Simulation summary

Within r2SCAN, gamma-ZrH in P4_2/mmc (remark: metallic, and in good metals electrons carry most of the heat) is found to have a B/G ratio of 3.08, a speed of longitudinal sound waves of 5.42 km/s, a vt of 2.58 km/s, a mean sound velocity vm of 2.90 km/s, a Debye temp. of 366 K and a minimum lattice thermal conductivity κ_min of 1.1 W/(m·K).
Within r2SCAN, GdYO3 in Pnma is found to have a spacing between the uppermost valence band and the next one of like spin of 0.00 eV.
Within r²SCAN+rVV10, Sn2AsSe in R-3m is found to have a ħω_p (intraband, unscreened) of 6.13 eV, a lowest of the three principal unscreened plasma energies of 5.88 eV, a lowest-energy plasmon of 1.12 eV, a width of the transparency window above the plasmon of 0.02 eV, a solar absorptance of an opaque sample of 35 % and a luminous transmittance of a 10 nm thick film of 8 %.
Within r²SCAN+rVV10, CuScTe2 in R3m is found to have a copper electric field gradient (Vzz) of 0.41 ×10²¹ V/m², an asymmetry parameter of the electric field gradient at Cu of 0.00, a magnitude of the Cu quadrupole coupling constant of 2.16 MHz, a highest NQR transition frequency for Cu of 1.08 MHz, a scandium electric field gradient (Vzz) of -1.58 ×10²¹ V/m² and an asymmetry parameter of the electric field gradient at Sc of 0.00.
Hg3PuTe2F6 in C2/m was studied in r²SCAN+rVV10, where its electron m* (∥ c) equals 28 mₑ.
BiSc2IrO8 in Cmmm was studied in r2SCAN, where its computed band gap equals 0.85 eV.
BaPdSi2 in Pmmn was studied in r2SCAN, where its volume equals 22.8 Å³/atom.
Y3ScAu4 in P4/mmm was studied in r2SCAN, where its Im ε_inter at ħω = 3 eV equals 7.0 and its Im ε_inter at ħω = 5 eV equals 6.6.
Within r2SCAN, VMnRu2 in P4/mmm is found to have a saturation magnetization of 0.84 T and a degree of spin polarisation at the Fermi energy of 46 %.
Within r2SCAN, Ti4CBi2 in I4/mmm is found to have a carbon electric field gradient (Vzz) of -0.50 ×10²¹ V/m², an asymmetry parameter of the electric field gradient at C of 0.13, a bismuth electric field gradient (Vzz) of -2.14 ×10²¹ V/m², an asymmetry parameter of the electric field gradient at Bi of 0.18, a magnitude of the Bi quadrupole coupling constant of 21.8 MHz and a highest NQR transition frequency for Bi of 3.63 MHz.
Tl2CaCeS4 in P2/m was studied in r²SCAN+rVV10, where its effective mass of holes at 5° to the ab-plane normal equals 0.37 mₑ, its hole effective mass along [010] equals 0.85 mₑ and its valence-band hole effective mass at an angle of 5° to a equals 1.6 mₑ.
Within r2SCAN, LiPtRhO4 in Imma is found to have a minimum lithium–oxygen bond distance d_min of 2.03 angstrom, a minimum platinum–oxygen bond distance d_min of 2.03 angstrom and a minimum rhodium–oxygen bond distance d_min of 2.05 angstrom.